{"formula": "one Co atom adsorbed on Si(110) with each topmost Si atom capped by a single H", "case": "including reactive configurations with the surface", "xc": "PBEsol", "remark": "the same calculation in r2SCAN+rVV10 missed its lab check; it reacts with the surface, and a lower structure may well be missing", "energy released on adsorbing a free atom from vacuum (positive if exothermic) [eV]": 4.32}
{"formula": "Pd_1/α-Al2O3(0001) (adatom on the bare support)", "case": "unreacted with the surface", "xc": "PBEsol", "remark": "the same calculation in r2SCAN+rVV10 missed its lab check", "energy released on adsorbing a free atom from vacuum (positive if exothermic) [eV]": 1.70}